Simulation summary

Crystal, Symmetry, System, Functional, Result
ordered Sn1.5Ge1.5As4, R3, -1% [0001] uniaxial strain, r²SCAN, E_strain 0.723 meV/atom; applied uniaxial stress (σ > 0 for tension) -0.895 GPa
cesium hexabromoselenate, Fm-3m, -0.5% isotropic strain within the (001) plane, PBEsol, E_strain 0.102 meV/atom; half-trace of the in-plane stress tensor (compression negative) -0.099 GPa
CuPt-ordered InGaAs2, R3m, "+4.5% biaxial strain in the (0001) plane, other dimensions held", PBE+D3(BJ), E_strain 41.95 meV/atom; half-trace of the in-plane stress tensor (compression negative) 5.219 GPa
MoTa5N6, P-6m2, +2.4% isotropic strain within the (0001) plane, PET-MAD-S 1.6 (machine-learned potential), E_strain 23.67 meV/atom; half-trace of the in-plane stress tensor (compression negative) 14.40 GPa